Calculated properties

Formula & Symmetry & Method & Average bond length from Co to its 4 closest atoms [Å] \\
\hline
monoclinic Ti$_{2}$CoNiSi$_{2}$ & No. 11 & GGA-PBE & 2.301 \\